Relaxed structures from a DFT study of an N vacancy near the interface of Si3N4 on the polar faces of Al0.25Ga0.75N

They can include metastable forms and reference structures, such as a clean host or a free molecule. Learned potentials proposed many of the starting structures, and made any amorphous part.

A reaction's end (Al20Ga55H22N145Si50, charge +2), relaxed in r2SCAN:
292
Lattice="11.4786 0 0 -0.4415 11.4701 0 -0.3003 -0.2072 23.7841" pbc="T T T"
H 7.233 10.328 0.031
N 10.199 1.171 0.463
N 0.078 6.579 0.502
N 9.15 4.383 0.637
N 6.973 1.984 0.738
N 5.884 5.093 0.729
N 3.307 5.698 0.696
N 3.792 2.662 0.833
N 0.765 3.515 0.833
N 2.159 8.861 0.806
N 10.562 9.645 0.797
N 4.296 11.074 0.804
N 1.638 0.376 0.936
N 8.284 7.364 0.876
N 5.244 8.054 0.983
N 7.462 10.43 1.008
Ga 8.728 2.481 1.233
Al 0.405 1.642 1.347
Ga 7.75 5.558 1.306
Ga 1.828 7.015 1.269
Ga 10.132 7.825 1.308
Al 9.254 10.945 1.306
Ga 6.532 0.288 1.437
Ga 5.676 3.194 1.359
Ga 10.926 4.843 1.388
Al 0.836 10.146 1.4
Ga 3.345 0.846 1.484
Ga 2.57 4.025 1.475
Ga 3.904 9.345 1.535
Ga 7.009 8.644 1.565
Al 4.816 6.351 1.667
N 8.781 2.5 3.228
N 9.23 10.923 3.218
N 0.362 1.739 3.255
N 5.65 3.315 3.323
N 10.953 4.827 3.287
N 7.783 5.534 3.271
N 1.784 7.059 3.261
N 10.106 7.817 3.26
N 0.862 10.043 3.305
N 6.522 0.205 3.371
N 3.479 0.947 3.403
N 2.578 4.08 3.379
N 3.897 9.321 3.441
N 4.785 6.336 3.477
N 6.947 8.607 3.462
Ga 1.672 0.419 3.932
Ga 10.093 1.231 3.932
Ga 6.991 2.01 3.933
Ga 9.172 4.285 3.913
Ga -0.024 6.589 3.95
Ga 8.327 7.312 3.95
Ga 10.542 9.629 3.92
Ga 3.905 2.746 3.991
Ga 0.789 3.503 3.958
Al 6.091 5.032 3.984
Al 3.02 5.814 4.011
Al 2.14 8.831 3.979
Ga 7.46 10.435 3.977
Al 5.221 8.108 4.069
Ga 4.344 11.148 4.057
N 1.686 0.449 5.889
N 10.09 1.226 5.878
N 6.979 1.958 5.893
N 3.887 2.753 5.921
N 0.773 3.538 5.9
N 9.243 4.301 5.864
N 6.104 5.037 5.855
N 2.984 5.838 5.885
N -0.021 6.556 5.898
N 8.333 7.348 5.885
N 5.191 8.135 5.923
N 2.159 8.832 5.877
N 10.529 9.645 5.864
N 7.419 10.457 5.918
N 4.364 11.129 5.992
Al 6.545 0.213 6.54
Ga 8.757 2.501 6.504
Ga 5.664 3.255 6.543
Ga 2.557 4.037 6.544
Al 10.976 4.801 6.499
Ga 7.873 5.554 6.497
Ga 4.777 6.318 6.534
Al 1.708 7.096 6.511
Ga 10.11 7.865 6.513
Ga 6.988 8.644 6.511
Al 3.882 9.367 6.537
Ga 0.823 10.133 6.545
Ga 9.209 10.915 6.54
Ga 3.446 0.962 6.569
Ga 0.376 1.731 6.553
N 6.532 0.222 8.437
N 8.753 2.508 8.443
N 10.987 4.796 8.394
N 7.823 5.559 8.424
N 1.716 7.103 8.385
N 6.947 8.633 8.447
N 3.912 9.339 8.419
N 3.418 1.006 8.523
N 0.412 1.704 8.515
N 5.626 3.287 8.491
N 2.604 4.007 8.489
N 4.824 6.321 8.479
N 10.101 7.911 8.453
N 0.84 10.192 8.51
N 9.208 10.918 8.487
Ga 9.196 4.318 9.021
Al 6.105 5.037 9.049
Ga -0.049 6.606 9.024
Ga 8.314 7.365 9.013
Al 5.22 8.103 9.025
Ga 10.083 1.24 9.103
Ga 6.979 2.003 9.096
Al 3.895 2.757 9.109
Ga 0.829 3.519 9.128
Ga 3.013 5.82 9.087
Ga 2.145 8.865 9.118
Ga 7.424 10.419 9.09
Ga 4.307 11.144 9.079
Al 1.711 0.456 9.161
Ga 10.554 9.694 9.181
N 9.19 4.328 10.943
N 6.126 5.014 10.939
N -0.023 6.655 10.943
N 8.339 7.396 10.92
N 5.21 8.11 10.909
N 10.066 1.305 11.046
N 3.902 2.772 11.004
N 2.96 5.855 11.028
N 4.264 11.067 11.022
N 1.679 0.461 11.079
N 7.037 1.995 11.068
N 0.81 3.503 11.125
N 2.174 8.819 11.08
N 7.421 10.432 11.053
N 10.553 9.763 11.2
Ga 10.963 4.88 11.515
Ga 4.781 6.298 11.528
Ga 6.459 0.188 11.616
Al 0.349 1.71 11.646
Al 8.788 2.592 11.568
Ga 5.668 3.244 11.621
Ga 7.856 5.637 11.576
Ga 10.093 7.913 11.601
Ga 6.983 8.616 11.558
Al 3.922 9.284 11.598
Ga 3.46 0.978 11.724
Al 1.664 7.083 11.67
Ga 9.129 11.035 11.746
Ga 2.599 4.067 11.757
Ga 0.937 10.133 11.859
H 0.234 1.491 13.226
H 3.635 1.125 13.294
N 8.966 2.963 13.371
N 10.792 5.227 13.441
N 5.01 6.164 13.42
N 6.104 0.085 13.468
N 8.067 5.794 13.496
N 1.39 7.171 13.545
N 9.986 7.842 13.498
N 6.983 8.329 13.455
N 2.954 4.306 13.628
N 4.054 8.729 13.552
N 5.595 3.199 13.746
N 9.025 0.019 13.811
H -0.013 4.558 13.845
N 1.578 9.855 13.816
H 6.566 3.484 13.927
Si 9.149 4.59 13.915
H 4.247 9.668 13.937
Si 8.389 7.442 14.006
Si 5.488 7.665 14.027
Si -0.219 6.864 14.107
H 0.467 2.644 14.248
Si 4.543 4.724 14.165
Si 2.377 8.365 14.304
H 9.33 10.993 14.353
Si 5.684 1.435 14.495
Si 6.971 11.227 14.521
Si 8.876 1.744 14.551
N 0.572 3.388 14.955
Si 2.179 3.923 15.084
Si 0.909 10.622 15.115
N 7.314 1.442 15.195
N 1.557 0.823 15.408
N 10.683 10.669 15.529
N 9.211 4.324 15.579
N 3.413 2.777 15.691
N 5.684 7.708 15.743
N 8.453 7.886 15.722
N 10.121 1.846 15.766
N 4.74 0.611 15.864
N 4.649 4.953 15.888
N -0.397 6.807 15.865
N 6.609 10.245 15.856
Si 10.639 3.467 15.972
N 2.797 8.053 16.002
Si -0.08 0.819 16.144
Si 3.059 1.222 16.147
H 9.058 5.111 16.195
N 1.91 5.256 16.226
Si 7.029 8.625 16.304
Si 9.798 7.599 16.743
Si 4.361 7.963 16.727
Si 4.584 3.47 16.759
N 1.275 10.023 16.759
Si 5.26 10.912 16.816
H 6.712 2.474 16.991
Si 3.389 5.438 17.016
Si 0.465 5.746 16.985
Si -0.373 10.199 17.147
N 11.069 4.2 17.429
N 4.221 9.611 17.378
Si 2.496 9.168 17.456
N 5.996 2.894 17.601
H 6.756 6.171 17.703
N 2.665 1.337 17.805
N 10.295 8.918 17.797
N -0.14 0.31 17.871
N 9.389 6.447 17.938
N 4.021 6.724 17.93
N 3.519 4.018 18.014
N 7.037 8.781 18.028
N 6.739 0.172 18.138
H 8.921 2.023 18.138
H 2.032 0.633 18.16
N 0.586 6.701 18.453
Si 7.909 6.019 18.618
Si 2.795 2.712 18.796
Si 9.968 3.858 18.792
Si 7.311 10.359 18.783
N 9.596 2.166 18.891
N 8.222 4.353 18.853
Si 6.665 3.708 19.067
Si 10.324 0.667 19.249
Si 10.547 6.471 19.224
N 2.098 8.824 19.205
Si 5.811 1.097 19.313
N 8.936 10.657 19.353
Si 10.083 9.273 19.493
Si 4.228 6.219 19.603
Si 6.492 8.082 19.582
Si 1.59 7.236 19.781
N 4.052 2.173 19.897
N 1.44 2.99 19.854
N 5.386 4.785 19.858
N 10.847 4.888 19.896
N 4.489 11.225 19.967
N 2.544 5.82 20.106
N 7.497 6.814 20.106
N 4.882 7.833 20.15
N 9.894 7.74 20.174
N 6.611 9.697 20.219
N 6.471 2.449 20.251
N 2.12 0.273 20.366
Si 1.097 4.604 20.421
N -0.063 9.857 20.475
Si 1.681 10.004 20.466
Si 3.729 0.666 20.69
Si 4.991 3.365 20.764
Si 4.729 9.579 20.757
N 10.942 0.924 20.943
Si 1.087 1.549 20.874
H -0.42 10.676 20.978
Si 8.69 7.327 21.317
N 0.694 7.317 21.399
H 0.143 8.177 21.367
N 3.069 9.778 21.62
Si 7.241 10.021 21.809
N 8.349 0.217 22.047
H 7.751 4.055 22.002
N 0.778 4.771 22.147
N 9.548 5.979 22.202
N 8.194 8.679 22.197
N 4.054 0.895 22.348
N 4.153 3.656 22.253
N 5.495 10.037 22.33
Si 9.802 1.199 22.371
N 1.572 2.168 22.413
N 10.16 2.969 22.388
H 4.581 6.229 22.388
H 7.577 0.743 22.479
Si -0.163 6.19 22.471
Si 9.046 4.326 22.646
Si 4.016 10.76 22.85
Si 3.266 2.277 22.921
Si 0.358 3.3 22.89
Si 4.312 5.064 23.249
H 1.963 8.704 23.571
H 10.209 9.422 23.557
H 7.931 7.403 23.66
H 4.963 7.864 23.745

A reaction's end (Al20Ga55H22N145Si50, charge +2), relaxed in r2SCAN:
292
Lattice="11.4786 0 0 -0.4415 11.4701 0 -0.3003 -0.2072 23.7841" pbc="T T T"
H 7.181 10.361 0.011
H 8.672 3.675 0.406
N 9.028 4.631 0.362
N 10.164 1.135 0.479
N 0.021 6.588 0.485
N 5.801 5.105 0.72
N 3.227 5.707 0.722
N 6.91 1.969 0.758
N 3.742 2.665 0.844
N 0.68 3.512 0.816
N 8.231 7.428 0.838
N 2.112 8.854 0.793
N 10.55 9.618 0.776
N 4.245 11.068 0.77
N 1.593 0.373 0.935
N 5.194 8.058 0.973
N 7.423 10.451 0.991
Ga 7.627 5.653 1.246
Al 0.365 1.637 1.346
Ga 10.859 4.864 1.311
Ga 1.77 7.012 1.272
Ga 10.091 7.816 1.293
Al 9.244 10.867 1.293
Ga 6.428 0.246 1.431
Ga 8.643 2.001 1.401
Ga 5.618 3.21 1.369
Al 0.807 10.14 1.393
Ga 3.302 0.848 1.469
Ga 2.503 4.022 1.472
Ga 3.849 9.344 1.513
Ga 6.949 8.672 1.552
Al 4.743 6.36 1.668
N 10.882 4.814 3.223
N 7.737 5.525 3.215
N 10.062 7.805 3.243
N 9.195 10.902 3.206
N 0.324 1.727 3.254
N 8.738 2.442 3.263
N 5.607 3.307 3.328
N 1.734 7.048 3.26
N 0.826 10.032 3.298
N 6.475 0.186 3.365
N 3.444 0.936 3.392
N 2.525 4.07 3.376
N 6.905 8.6 3.447
N 3.854 9.311 3.425
N 4.739 6.33 3.475
Ga 1.643 0.407 3.931
Ga 0.736 3.497 3.944
Ga 9.12 4.277 3.879
Ga -0.074 6.57 3.933
Ga 8.285 7.303 3.934
Ga 10.513 9.607 3.92
Ga 10.088 1.19 3.969
Ga 6.915 1.988 3.963
Ga 3.854 2.737 3.991
Al 6.05 5.028 3.973
Al 2.975 5.804 4.01
Al 2.101 8.818 3.979
Ga 7.421 10.421 3.979
Al 5.179 8.101 4.064
Ga 4.296 11.13 4.061
N 9.209 4.284 5.831
N 6.078 5.026 5.843
N 1.66 0.437 5.886
N 10.067 1.206 5.893
N 6.945 1.943 5.902
N 3.855 2.742 5.918
N 0.738 3.528 5.886
N 2.955 5.825 5.881
N -0.053 6.536 5.88
N 8.303 7.332 5.867
N 5.162 8.124 5.916
N 2.131 8.819 5.873
N 10.503 9.629 5.859
N 7.393 10.444 5.915
N 4.335 11.115 5.992
Ga 8.729 2.488 6.504
Ga 5.631 3.25 6.549
Ga 2.525 4.027 6.546
Al 10.944 4.785 6.493
Ga 7.845 5.54 6.492
Ga 4.75 6.307 6.535
Al 1.68 7.08 6.51
Ga 10.082 7.847 6.509
Ga 6.96 8.627 6.511
Al 3.856 9.352 6.543
Ga 0.799 10.12 6.55
Al 6.516 0.195 6.55
Ga 3.419 0.951 6.577
Ga 0.357 1.722 6.563
Ga 9.184 10.893 6.552
N 6.518 0.208 8.439
N 8.739 2.497 8.437
N 10.97 4.782 8.386
N 7.809 5.544 8.416
N 1.703 7.087 8.382
N 10.088 7.896 8.445
N 6.933 8.617 8.443
N 3.899 9.323 8.419
N 3.403 0.994 8.526
N 0.399 1.695 8.518
N 5.609 3.278 8.491
N 2.589 3.995 8.487
N 4.81 6.306 8.477
N 0.827 10.179 8.51
N 9.194 10.905 8.489
Ga 9.184 4.306 9.026
Ga -0.062 6.591 9.027
Ga 8.301 7.35 9.015
Al 5.207 8.086 9.036
Ga 10.07 1.229 9.11
Ga 6.965 1.992 9.1
Al 3.879 2.748 9.12
Ga 0.819 3.511 9.14
Al 6.092 5.025 9.06
Ga 3.003 5.806 9.101
Ga 2.134 8.849 9.124
Ga 7.411 10.403 9.096
Ga 4.292 11.128 9.086
Al 1.698 0.444 9.171
Ga 10.542 9.681 9.188
N 9.192 4.318 10.942
N 6.125 5.001 10.947
N -0.019 6.643 10.942
N 8.34 7.381 10.918
N 5.21 8.089 10.916
N 10.063 1.298 11.047
N 3.898 2.762 11.011
N 2.965 5.84 11.041
N 7.423 10.417 11.05
N 4.26 11.052 11.021
N 1.674 0.45 11.084
N 7.036 1.985 11.062
N 0.817 3.496 11.133
N 2.177 8.805 11.079
N 10.552 9.752 11.199
Ga 10.965 4.868 11.525
Ga 6.46 0.175 11.609
Al 8.785 2.585 11.577
Ga 5.666 3.229 11.638
Ga 7.857 5.623 11.587
Ga 4.784 6.278 11.565
Ga 10.097 7.9 11.601
Ga 6.983 8.601 11.565
Al 3.926 9.269 11.612
Ga 3.458 0.965 11.731
Al 0.347 1.706 11.656
Al 1.671 7.072 11.677
Ga 2.61 4.058 11.798
Ga 9.128 11.027 11.758
Ga 0.941 10.117 11.866
H 0.233 1.515 13.237
H 3.639 1.112 13.295
N 6.118 0.057 13.449
N 8.961 2.964 13.377
N 10.811 5.215 13.446
N 8.088 5.787 13.498
N 5.033 6.135 13.458
N 10.009 7.83 13.494
N 6.999 8.31 13.454
N 1.416 7.162 13.551
N 4.078 8.71 13.559
N 5.612 3.164 13.741
N 2.995 4.289 13.668
N 9.048 0.013 13.799
N 1.608 9.845 13.805
H 6.59 3.423 13.925
H 0.009 4.553 13.859
Si 9.165 4.583 13.93
H 4.276 9.648 13.948
Si 8.411 7.434 14.005
Si 5.51 7.644 14.047
Si -0.193 6.855 14.107
Si 4.597 4.682 14.222
H 0.504 2.689 14.284
Si 2.407 8.355 14.319
H 9.356 10.991 14.343
Si 5.681 1.394 14.492
Si 6.99 11.21 14.501
Si 8.883 1.741 14.558
N 0.605 3.421 15.001
Si 2.226 3.927 15.136
Si 0.957 10.647 15.091
N 7.32 1.416 15.173
N 1.595 0.849 15.38
N 10.726 10.694 15.494
N 9.236 4.341 15.598
N 10.146 1.866 15.748
N 8.487 7.883 15.713
N 4.721 0.536 15.809
N 3.436 2.794 15.754
N 5.715 7.697 15.759
N 6.632 10.228 15.828
N -0.348 6.807 15.861
Si 10.659 3.485 16.004
N 4.767 4.888 15.956
N 2.841 8.064 16.021
Si -0.043 0.848 16.105
Si 3.086 1.226 16.158
H 9.082 5.14 16.198
N 2.004 5.275 16.27
Si 7.063 8.626 16.298
Si 9.839 7.607 16.728
N 1.324 10.061 16.737
Si 4.409 7.97 16.763
Si 5.306 10.923 16.816
Si 4.627 3.406 16.867
H 6.535 2.149 17.049
Si 0.542 5.774 16.992
Si 3.499 5.435 17.067
Si -0.33 10.23 17.11
Si 2.541 9.202 17.442
N 4.27 9.619 17.396
N -0.364 4.229 17.452
N 5.794 2.473 17.674
H 6.81 6.099 17.675
N -0.106 0.346 17.834
N 2.66 1.381 17.812
N 10.342 8.946 17.754
N 9.426 6.459 17.927
N 4.111 6.735 17.983
N 7.09 8.802 18.015
N 6.833 0.187 18.097
N 3.587 4.065 18.102
H 2.039 0.678 18.182
H 8.767 2.163 18.407
N 0.637 6.751 18.444
Si 7.943 6.02 18.608
Si 7.364 10.405 18.742
Si 2.802 2.756 18.81
Si 10.066 3.91 18.846
N 9.638 2.228 18.932
Si 5.864 1.375 19.115
N 8.353 4.439 19.11
Si 10.355 0.702 19.203
Si 10.593 6.522 19.207
N 2.134 8.87 19.184
N 8.99 10.69 19.317
Si 10.143 9.333 19.443
Si 6.519 8.152 19.564
Si 4.315 6.308 19.709
Si 1.636 7.289 19.776
N 5.009 -0.083 19.88
N 4.058 2.281 19.907
N 1.453 3.04 19.875
N 10.952 4.963 19.917
N 7.531 6.888 20.084
N 9.941 7.813 20.128
N 5.5 4.963 20.213
N 2.594 5.885 20.151
N 4.921 7.945 20.161
N 6.654 9.77 20.187
N 2.171 0.345 20.351
Si 7.25 4.09 20.38
Si 1.175 4.666 20.45
N -0.005 9.912 20.434
Si 1.735 10.079 20.422
N 6.474 2.549 20.476
Si 3.8 0.754 20.651
Si 4.796 9.733 20.674
Si 4.944 3.442 20.78
N 10.967 0.955 20.923
Si 1.109 1.585 20.866
H -0.378 10.712 20.954
Si 8.728 7.45 21.261
N 0.726 7.375 21.408
H 0.18 8.239 21.363
N 3.126 9.862 21.553
Si 7.26 10.111 21.773
N 8.345 0.31 21.959
H 7.523 0.915 22.069
N 9.563 6.093 22.11
N 0.776 4.807 22.172
N 8.244 8.789 22.173
N 4.047 0.95 22.343
Si 9.783 1.258 22.271
N 10.082 3.023 22.349
N 4.042 3.697 22.268
Si 8.948 4.454 22.284
N 5.53 10.147 22.295
N 1.521 2.184 22.43
Si -0.161 6.241 22.438
H 4.452 6.303 22.445
Si 4.023 10.812 22.8
Si 3.22 2.301 22.919
Si 0.306 3.329 22.867
Si 4.204 5.095 23.241
H 10.184 9.397 23.536
H 7.895 7.48 23.622
H 1.909 8.685 23.556
H 4.91 7.852 23.735

A reaction's end (Al20Ga55H22N145Si50, charge +2), relaxed in HSE06:
292
Lattice="11.4786 0 0 -0.4415 11.4701 0 -0.3003 -0.2072 23.7841" pbc="T T T"
H 7.261 10.329 0.032
N 10.202 1.173 0.465
N 0.078 6.581 0.497
N 9.154 4.386 0.638
N 5.884 5.093 0.736
N 3.309 5.697 0.703
N 6.977 1.985 0.76
N 3.795 2.663 0.831
N 0.771 3.518 0.832
N 2.159 8.863 0.814
N 10.564 9.646 0.808
N 4.299 11.071 0.796
N 8.287 7.366 0.878
N 1.64 0.376 0.95
N 5.244 8.051 0.99
N 7.467 10.427 1.012
Ga 8.732 2.483 1.237
Ga 7.753 5.56 1.309
Ga 1.828 7.016 1.27
Ga 10.134 7.826 1.314
Al 9.258 10.947 1.316
Ga 6.536 0.285 1.438
Al 0.409 1.643 1.351
Ga 5.676 3.195 1.365
Ga 10.931 4.844 1.385
Al 0.838 10.148 1.414
Ga 3.352 0.847 1.483
Ga 2.575 4.024 1.477
Ga 3.906 9.345 1.536
Ga 7.01 8.643 1.567
Al 4.817 6.349 1.675
N 8.785 2.501 3.231
N 9.232 10.923 3.226
N 0.364 1.741 3.259
N 5.652 3.315 3.328
N 10.955 4.829 3.286
N 7.786 5.534 3.274
N 1.785 7.057 3.261
N 10.108 7.816 3.265
N 0.865 10.042 3.315
N 6.524 0.203 3.372
N 3.484 0.948 3.402
N 2.58 4.079 3.381
N 3.899 9.322 3.443
N 4.786 6.335 3.484
N 6.949 8.606 3.465
Ga 1.677 0.421 3.93
Ga 10.096 1.232 3.935
Ga 6.994 2.009 3.932
Ga 9.176 4.285 3.916
Ga 10.543 9.627 3.924
Ga 3.907 2.748 3.995
Ga 0.79 3.506 3.959
Al 6.094 5.031 3.988
Al 3.021 5.814 4.014
Ga -0.022 6.588 3.953
Ga 8.327 7.312 3.954
Al 2.144 8.828 3.983
Ga 7.459 10.435 3.98
Al 5.222 8.109 4.071
Ga 4.347 11.148 4.06
N 1.689 0.449 5.889
N 10.092 1.225 5.88
N 6.981 1.958 5.893
N 3.888 2.752 5.924
N 0.775 3.538 5.901
N 9.244 4.301 5.865
N 6.106 5.036 5.859
N 2.985 5.836 5.886
N -0.02 6.556 5.9
N 8.334 7.348 5.888
N 5.194 8.133 5.925
N 2.16 8.831 5.879
N 10.531 9.643 5.867
N 7.421 10.455 5.921
N 4.365 11.128 5.994
Al 6.547 0.212 6.542
Ga 8.759 2.5 6.505
Ga 5.665 3.253 6.543
Ga 2.558 4.036 6.545
Al 10.978 4.8 6.501
Ga 7.875 5.554 6.499
Ga 4.779 6.318 6.533
Al 1.71 7.093 6.513
Ga 10.111 7.864 6.516
Ga 6.988 8.644 6.513
Al 3.886 9.365 6.538
Ga 0.825 10.133 6.544
Ga 9.211 10.914 6.542
Ga 3.447 0.961 6.571
Ga 0.378 1.73 6.553
N 6.534 0.221 8.439
N 8.754 2.507 8.444
N 10.987 4.795 8.397
N 7.824 5.557 8.426
N 1.717 7.101 8.386
N 6.949 8.632 8.449
N 3.913 9.337 8.42
N 3.42 1.003 8.524
N 0.412 1.703 8.514
N 5.627 3.286 8.491
N 2.605 4.006 8.488
N 4.824 6.319 8.479
N 10.101 7.909 8.455
N 0.841 10.19 8.509
N 9.208 10.917 8.489
Ga 9.197 4.315 9.021
Ga -0.049 6.605 9.024
Ga 8.313 7.363 9.015
Al 5.222 8.1 9.026
Ga 10.085 1.238 9.101
Ga 6.98 2.002 9.095
Al 3.895 2.758 9.109
Ga 0.832 3.517 9.126
Al 6.106 5.036 9.05
Ga 3.015 5.819 9.088
Ga 2.146 8.863 9.115
Ga 7.424 10.417 9.091
Ga 4.31 11.141 9.078
Al 1.712 0.455 9.16
Ga 10.555 9.693 9.182
N 9.191 4.326 10.943
N 6.125 5.012 10.94
N -0.025 6.652 10.943
N 8.338 7.394 10.922
N 5.211 8.104 10.91
N 10.066 1.303 11.043
N 3.902 2.771 11.004
N 2.959 5.853 11.029
N 4.267 11.062 11.021
N 1.68 0.458 11.076
N 7.037 1.992 11.066
N 0.812 3.503 11.12
N 2.171 8.817 11.077
N 7.422 10.429 11.056
N 10.552 9.761 11.201
Ga 10.964 4.876 11.515
Ga 4.78 6.293 11.531
Ga 6.46 0.185 11.618
Al 0.35 1.711 11.637
Al 8.789 2.59 11.566
Ga 5.668 3.242 11.617
Ga 7.856 5.633 11.575
Ga 10.092 7.91 11.601
Ga 6.982 8.612 11.56
Al 3.92 9.277 11.592
Ga 3.462 0.974 11.716
Al 1.663 7.082 11.669
Ga 9.129 11.036 11.743
Ga 2.6 4.066 11.757
Ga 0.935 10.131 11.856
H 0.241 1.49 13.218
H 3.644 1.124 13.293
N 8.966 2.961 13.368
N 10.795 5.222 13.441
N 5.012 6.15 13.425
N 6.106 0.094 13.47
N 8.069 5.787 13.493
N 1.383 7.174 13.543
N 9.979 7.833 13.497
N 6.978 8.317 13.455
N 4.05 8.718 13.549
N 2.954 4.303 13.632
N 9.022 0.026 13.817
N 5.591 3.193 13.75
N 1.575 9.854 13.814
H 6.561 3.478 13.931
H -0.015 4.554 13.85
Si 9.154 4.586 13.908
H 4.246 9.655 13.931
Si 8.384 7.432 14.006
Si 5.484 7.654 14.025
Si -0.225 6.859 14.104
Si 4.541 4.712 14.172
H 0.476 2.642 14.259
Si 2.373 8.366 14.301
H 9.325 11.003 14.359
Si 5.681 1.439 14.497
Si 6.969 11.238 14.525
Si 8.876 1.748 14.553
N 0.576 3.386 14.96
Si 2.181 3.928 15.09
Si 0.91 10.621 15.115
N 7.312 1.446 15.198
N 1.558 0.821 15.411
N 10.686 10.673 15.527
N 9.213 4.318 15.571
N 3.41 2.78 15.694
N 5.68 7.706 15.74
N 8.447 7.88 15.721
N 10.126 1.847 15.763
N 4.74 0.62 15.864
N 4.647 4.943 15.897
N -0.405 6.802 15.861
N 6.604 10.246 15.853
Si 10.641 3.468 15.968
N 2.795 8.055 15.999
Si -0.076 0.82 16.143
Si 3.058 1.224 16.148
H 9.058 5.101 16.19
N 1.905 5.258 16.229
Si 7.024 8.627 16.297
Si 9.793 7.596 16.74
Si 4.359 7.966 16.722
Si 4.571 3.463 16.77
N 1.272 10.022 16.755
Si 5.259 10.914 16.812
H 6.679 2.439 17.019
Si 3.384 5.439 17.017
Si 0.455 5.747 16.984
Si -0.375 10.2 17.143
N 11.062 4.207 17.425
Si 2.494 9.165 17.446
N 4.216 9.613 17.365
N 5.967 2.856 17.633
H 6.748 6.186 17.709
N 2.662 1.344 17.804
N 10.29 8.917 17.788
N -0.142 0.309 17.866
N 9.388 6.445 17.938
N 4.014 6.729 17.926
N 3.511 4.022 18.02
N 7.031 8.788 18.023
N 6.725 0.177 18.132
H 8.927 2.028 18.138
H 2.04 0.634 18.162
N 0.58 6.703 18.448
Si 7.906 6.024 18.618
Si 2.791 2.713 18.801
Si 9.964 3.868 18.785
N 8.213 4.356 18.843
Si 7.301 10.368 18.774
N 9.604 2.174 18.887
Si 6.657 3.716 19.076
Si 10.326 0.671 19.247
Si 10.546 6.477 19.224
N 2.098 8.823 19.195
Si 5.783 1.131 19.287
N 8.931 10.663 19.342
Si 10.076 9.279 19.48
Si 4.224 6.226 19.596
Si 6.489 8.087 19.575
Si 1.585 7.238 19.771
N 4.056 2.169 19.89
N 1.442 2.996 19.86
N 5.378 4.791 19.857
N 10.846 4.893 19.893
N 4.49 11.238 19.953
N 2.539 5.826 20.1
N 7.494 6.82 20.103
N 4.881 7.841 20.139
N 9.888 7.748 20.169
N 6.607 9.703 20.211
N 6.461 2.46 20.256
N 2.117 0.279 20.361
Si 1.094 4.613 20.419
N -0.061 9.862 20.454
Si 1.682 10.009 20.45
Si 3.728 0.658 20.691
Si 4.733 9.596 20.741
Si 4.984 3.368 20.764
N 10.943 0.926 20.944
Si 1.087 1.555 20.874
H -0.417 10.678 20.959
Si 8.685 7.332 21.311
H 0.124 8.168 21.336
N 0.682 7.314 21.379
N 3.074 9.798 21.6
Si 7.24 10.023 21.8
H 7.763 4.048 22.001
N 8.358 0.212 22.054
N 0.773 4.773 22.144
N 9.546 5.982 22.198
N 8.183 8.677 22.194
N 4.052 0.899 22.347
N 4.153 3.657 22.256
N 5.496 10.045 22.317
Si 9.808 1.197 22.376
N 1.574 2.17 22.414
N 10.165 2.967 22.395
H 4.58 6.226 22.401
H 7.582 0.744 22.464
Si -0.169 6.19 22.462
Si 9.054 4.326 22.649
Si 4.021 10.765 22.84
Si 3.267 2.28 22.919
Si 0.36 3.301 22.891
Si 4.311 5.061 23.261
H 1.956 8.714 23.58
H 10.216 9.43 23.57
H 7.938 7.405 23.664
H 4.962 7.851 23.755
